{"compound": "ordered Ga0.5Al0.5N", "space_group": "P3m1", "system": "uniaxial strain ∥ [1-100]: -2%", "method": "PBEsol+D3", "effective mass of electrons [mₑ]": 0.23}
{"compound": "ordered In0.25Ga0.75Te", "space_group": "P3m1", "method": "PBE+D3(BJ)", "remark": "doubtful: the gap is so narrow that the bands may be inverted", "effective mass of electrons [mₑ]": 0.35}
{"compound": "ordered Sn0.1Si0.4Ge0.5", "space_group": "I-4", "system": "uniaxial strain ∥ [100]: +1%", "method": "GLLB-SC", "remark": "doubtful", "effective mass of electrons [mₑ]": 0.27}
{"compound": "Pb3MgNb2O9", "space_group": "P-3m1", "method": "DFT (r2SCAN)", "remark": "doubtful", "effective mass of electrons [mₑ]": 0.32}
{"compound": "RbGaF4", "space_group": "I-4m2", "method": "revPBE", "effective mass of electrons [mₑ]": 0.72}
{"compound": "β-Sn3N4", "method": "DFT-LDA", "remark": "doubtful: the gap is so narrow that the bands may be inverted", "effective mass of electrons [mₑ]": 0.09}
{"compound": "PbGeSiO6", "space_group": "P2", "system": "lattice parameters set to SnGeSiO6 values", "method": "DFT (PBE)", "effective mass of electrons [mₑ]": 0.68}
{"compound": "TaSbO5", "space_group": "Pmc21", "method": "rSCAN", "effective mass of electrons [mₑ]": 0.49}